transition-state theory on optB88-vdW//r2SCAN+rVV10 gives MoCl5 adsorbed on a full inhibitor layer of butanethiol (bound by BuSH + NH2* → C4H9S* + NH3; 3.4 per nm²), less one molecule per cell, on (NH₂ + H)/Si(100)-(2×1) (1 NH₂ and 1 H per dimer, all NH₂ on the same side of the row) (10 Pa gas pressure, 1.18 nm² cell) (remark: not checked against measurements; with estimated vibrations) a log10 of the equilibrium fractional coverage by the intact molecule, ignoring reactions (400 °C) of -4.1.
transition-state theory on ωB97M-V//r2SCAN+rVV10 gives tris(tert-butoxy)(hydroxy)silane adsorbed on a full inhibitor layer of (dimethylamino)trimethylsilane (bound by SiMe3(NMe2) + H* → SiC3H9* + C2H7N; 2.8 per nm²), less one molecule per cell, on a-SiO₂ (4.1 OH/nm²) (10 Pa gas pressure, 1.45 nm² cell) (remark: not checked against measurements; one patch of a glass that a learned potential made; the slab has a lower form; with estimated vibrations) a log10 of the equilibrium fractional coverage by the intact molecule, ignoring reactions (250 °C) of -6.6.
transition-state theory on rev-vdW-DF2//r2SCAN+rVV10 gives HfCl4 adsorbed on a full inhibitor layer of thiophene (bound by thiophene → C4H3S* + ½ H2; 4.7 per nm²) on clean Cu(111) (10 Pa gas pressure, 1.48 nm² cell) (remark: not checked against measurements; with estimated vibrations) a log10 of the equilibrium fractional coverage by the intact molecule, ignoring reactions (250 °C) of -10.0.
transition-state theory on optB88-vdW//r2SCAN+rVV10 predicts that H2 adsorbed on amorphous Al2O3 with 7.2 OH per nm², carrying the product of O-H* + RuCpEt(CO)2 → O-RuEt(CO)2* + CpH (10 Pa gas pressure, 1.11 nm² cell) (remark: not checked against measurements; one patch of a glass that a learned potential made; the precursor's own reaction is doubtful; the slab has a lower form) has a log10 of the equilibrium fractional coverage by the intact molecule, ignoring reactions (250 °C) of -7.3.